First-principles data

At the DFT-PBEsol level, WC-type niobium nitride (-2% biaxial strain in the (11-20) plane) shows an ε⊥ (normal to the (11-20) plane) of 1.384 %.
According to DFT-PBEsol, hexagonal lithium peroxide [P63/mmc] (+1.5% biaxial strain in the (11-20) plane) has an ε⊥ (normal to the (11-20) plane) of -0.631 %.